rVV10 predicts that Bi₂Sb₂Te₃S₃ (space group Pm, No. 6) has a cell volume per atom of 31 Å^3/atom.
DFT-r2SCAN gives AlB₂P₂Sb (space group P3m1, No. 156) a cell volume per atom of 17 Å^3/atom.